InGa2Al3As4Sb2 (space group Cm), +3% axial strain along [100] at fixed cross-section by HISS -> calculated minimum direct energy gap 1.018 eV, elastic strain energy 9.022 meV atom⁻¹, uniaxial stress (tension positive) 3.707 GPa
Rb2Li2ZnCdSe4 (space group C222) by evGW0@PBEsol -> calculated minimum direct energy gap 3.044 eV
Cu2ZnSiS2Te2 (space group C2) by hybrid DFT (HSE06) -> calculated minimum direct energy gap 1.798 eV
Rb3BAs2 (space group C2/c), shear strain of +5.4% between the [001] and [010] directions by GLLB-SC -> calculated minimum direct energy gap 3.532 eV